First-principles data

Task: estimate the DFT-PBEsol result for KScTi2O6 (space group Pmm2) (at 10 GPa).
Answer: unit-cell parameter a 3.299 angstrom, lattice parameter b 7.383 angstrom, c-axis lattice parameter 4.682 angstrom, D_calc 4.016 g/cm^3, avg. NN distance rNN 1.923 angstrom and minimum first-shell coordination distance d_min of K 2.461 angstrom

Task: estimate the DFT-PBEsol result for C6MoNbW4 (space group P-6m2) (-1% (0001) biaxial strain).
Answer: unit-cell parameter a 2.888 angstrom, c-axis lattice parameter 17.07 angstrom, D_calc 13.42 g/cm^3, avg. NN distance rNN 2.177 angstrom, minimum first-shell coordination distance d_min of W 2.155 angstrom and distance from W to its farthest first-shell neighbor 2.201 angstrom